DFT results

According to r²SCAN, Ga2 S1 Se1 Te1 in Cc (remark: doubtful: the cell and its end members may not have kept one structure) has a Ga2S2Se–Ga2Te2Se mixing energy (I41md endmembers as reference) of -3.751 meV per atom.